Simulation summary

Q: What does DFT-HSE06 give for Al2Ga2Se3STe2 (Pm) (2 + 2 superlattice)?
A: The ΔE<sub>f</sub> is -0.78 eV atom⁻¹.

Q: What does DFT-HSE06 give for HgCdS2 (Cm)?
A: The volume per atom is 25.8 Å³/atom.

Task: estimate the BEEF-vdW result for ZrPdPtGe<sub>2</sub> (#119).
Answer: computed E<sub>g</sub> 0.00 eV

Q: What does MS0 give for Ir<sub>3</sub>Au<sub>2</sub> (#166)?
A: The DOS near E<sub>F</sub> (about ±0.4 eV) is 0.994 states/eV per atom.